Calculated properties

When CdZn4Se2Te3 in R3m is calculated with HSE, the E<sub>f</sub> is -0.7 eV atom⁻¹.
We ran r²SCAN on Mg5 S3 Se1 Te1 in Imm2 and found that its static dielectric constant κ is 7.
In experiments on ZnS (4H, P63mc) at ambient pressure, the band gap is 3.85 eV. When 4H-zinc sulphide (at 7.5 GPa) is calculated with DD-RSH-CAM, the calculated direct gap E<sub>g</sub>,dir is 4.348 eV.
When MnP-type PdSi in Pnma (-2.4% uniaxial strain along [001]) is calculated with HSE, the lowest ω<sub>opt</sub>(Γ) (< 0 if imaginary) is 91.22 cm-1.